Computed values

Q: What does r2SCAN meta-GGA give for C-site Si at the Si core of the basal 90° Shockley partial dislocation in hexagonal SiC [P63mc] (4H polytype, Burgers vector 1/3⟨1-100⟩, line along ⟨11-20⟩, glide plane (0001), core structure: glide set, with the double-period reconstruction, one defect per 12.3 Å of line)?
A: The distance from Si to its nearest atom (in the bulk, charge 0) is 2.15 Å, the Löwdin charge of Si (in the bulk, charge 0) is -0.21 e and the relaxation volume (in the bulk, charge 0) is 15.7 Å³.

Task: estimate the r2SCAN meta-GGA result for Ga-site Si at a perfect 60° dislocation with Ga core in cubic GaP [F-43m] (Burgers vector 1/2⟨110⟩, line along ⟨110⟩, glide plane (111), core structure: glide set, with a 5/7 ring and a single period, one defect per 15.4 Å of line).
Answer: distance from Si to its nearest atom (at the core, charge -1) 2.23 Å, Löwdin charge of Si (at the core, charge -1) 0.16 e, distance of its best site from the core's centre (charge -1) 1.1 Å and excess Voronoi volume of its best site in the clean core (charge -1) 18.7 %